| Crystal | Case | Theory | Remark | Energy cost of removal at the easiest site found, with any ligands abstracted from the surface [eV] |
|---|---|---|---|---|
| Cl-covered Rh(111) at a coverage of 12.1 Cl atoms/nm², starting from the clean surface | removal of one surface atom as RhCl2(g), surface area of 0.75 nm² per cell | RPBE//r2SCAN+rVV10 | not checked against measurements; a rebuilt layer, which a real surface needn't reach; an upper bound; r2SCAN+rVV10's magnetism here may be an artefact | 1.67 |
| HCl-covered tetragonal SrTiO3(001), TiO2-terminated, at 7.4 HCl per nm², starting from the bare surface | removal of one surface atom as H2O(g), surface area of 1.21 nm² per cell | rev-vdW-DF2//r2SCAN+rVV10 | not checked against measurements; a rebuilt layer, which a real surface needn't reach; an upper bound | 1.78 |
| originally bare NbN(100) in which 2.6 N per nm² were replaced by 3 Cl apiece | removal of one surface atom as NbCl(g), surface area of 0.78 nm² per cell | RPBE//r2SCAN+rVV10 | not checked against measurements; an upper bound | 5.86 |
| initially bare GaAs(110), after adsorbing 4.4 HBr per nm² | removal of one surface atom as GaBr(g), 1.35 nm² cell | HSE06//r2SCAN+rVV10 | not checked against measurements; an upper bound | 3.08 |
| initially bare rutile GeO2(110) surface at HCl coverage of 1.9 nm⁻² | removal of one surface atom as H2O(g), surface area of 1.07 nm² per cell | HSE06//r2SCAN+rVV10 | not checked against measurements; an upper bound; sensitive to the slab's thickness | 3.86 |
| α-quartz SiO2(0001), first with 9.7 F per nm², then with 5.6 HF per nm² adsorbed on top | removal of one surface atom as SiF4(g), surface area of 1.44 nm² per cell | HSE06//r2SCAN+rVV10 | not checked against measurements; a rebuilt layer, which a real surface needn't reach; an upper bound | 0.38 |
| bare buckled-dimer Si(100), p(2×2) cell, following iodine adsorption to 5.1 × 10¹⁴ cm⁻² | removal of one surface atom as SiI4(g), surface area of 1.18 nm² per cell | rev-vdW-DF2//r2SCAN+rVV10 | not checked against measurements; an upper bound | 5.97 |
| initially bare InP(110), after adsorbing 1.4 I per nm² | removal of one surface atom as InI(g), 1.47 nm² cell | HSE06//r2SCAN+rVV10 | not checked against measurements; an upper bound | 2.36 |
| initially bare Nb(110), after adsorbing 4.3 S per nm² | removal of one surface atom as Nb(g), 0.92 nm² cell | r2SCAN+rVV10 | not checked against measurements; an upper bound | 7.98 |
| β-Si3N4(10-10) with 6.8 HBr/nm² adsorbed on the bare surface | removal of one surface atom as SiBr4(g), surface area of 1.32 nm² per cell | RPBE//r2SCAN+rVV10 | not checked against measurements; a rebuilt layer, which a real surface needn't reach; an upper bound | -0.40 |
| Br-covered Ru(10-10) at a coverage of 8.7 Br atoms/nm², starting from the clean surface | removal of one surface atom as RuBr4(g), surface area of 0.92 nm² per cell | rev-vdW-DF2//r2SCAN+rVV10 | not checked against measurements; an upper bound; its electronic state is in doubt; r2SCAN+rVV10's magnetism here may be an artefact | 8.35 |
| initially bare (10-10)-oriented GaN after a surface uptake of 9.1 × 10¹⁴ HBr/cm² | removal of one surface atom as NH3(g), surface area of 0.99 nm² per cell | RPBE//r2SCAN+rVV10 | not checked against measurements; a rebuilt layer, which a real surface needn't reach; an upper bound | -0.08 |